formula & case & theory & remark & change in formation energy at +2% biaxial strain in the (001) plane (charge -1, Fermi level at the valence band top) [meV] \\
\hline
zircon-type hafnium silicate & ($\mathrm{La_{Hf}}$ + $\mathrm{Y_{Hf}}$) complex, in its lowest form at each charge & HSE06 & the supercell may bias an open shell's anisotropy; it may have changed its form; not checked against measurements & -925 \\